First-principles data

Formula; Case; Functional; Remark; Fermi level above the amorphous InGa3Zn2O8 VBM at which charge states +4 and +3 have equal formation energy [eV]
N_O defect near the interface between amorphous HfO2 and the amorphous InGa3Zn2O8 beneath it; at a depth of 2.3 Å in amorphous InGa3Zn2O8 from interface 1; HISS; "one site in one model; a metastable level in HSE06; the glass itself may hold the carrier; includes a wider rearrangement of the stack; its depth differs with its charge; the same calculation in HSE06 missed its lab check"; 2.96